SrCo3(PO4)3 (Imma) | r²SCAN+U | Vzz at the Sr nucleus 5.27 ×10²¹ V/m² | EFG asymmetry parameter η at the Sr site 0.80 | Sr quadrupolar coupling constant CQ (absolute value) 38.9 MHz | highest NQR transition frequency for Sr 6.13 MHz